Simulation summary

1. Al(CH₂)(CH₃)₂···NH₃ product complex formed by gas-phase abstraction from Al(CH₃)₃ by NH₂, spin doublet: PBE0-D3(BJ)//ωB97X-D3(BJ) (remark: not checked against measurements) H − H(separated reactants) at 298 K -131.1 kJ mol⁻¹
2. CoCl···SiCl₄ product complex formed by gas-phase abstraction from CoCl₂ by SiCl₃, S = 1: ωB97M-V//ωB97X-D3(BJ) (remark: not checked against measurements) H − H(separated reactants) at 298 K -140.4 kJ mol⁻¹